Calculated properties

1. the aqueous equilibrium [In(NH3)5(H2O)]³⁺ + NH3 ⇌ [In(NH3)6]³⁺ + H2O: ωB97M-V/SMD//B3LYP-D4 with 12 explicit outer waters plus a DLPNO-CCSD(T) correction found without them (remark: the same calculation in ωB97M-V/SMD missed its lab check; the method's mean absolute error on like measurements is 2.3 log units) log10 of the binding constant at 25 °C 1.9